Q: What does PBEsol give for a 2D sheet of SnZnS₂?
A: The calculated band gap is 0.95 eV.

Task: estimate the LDA result for MnFeIr₄Co₂ (space group Pmmm) (1 + 1 superlattice).
Answer: calculated band gap 0.00 eV

Q: What does HSE06 give for In₈BiSb (space group P3̄m1) (2 + 2 superlattice)?
A: The calculated band gap is 0.00 eV.

Task: estimate the r²SCAN0 result for PtGeTe (space group P2₁3).
Answer: calculated band gap 1.23 eV